When TlCaScCl6 (space group P-31c) is calculated with r²SCAN+rVV10, the formation energy per atom is -2.3 eV atom⁻¹.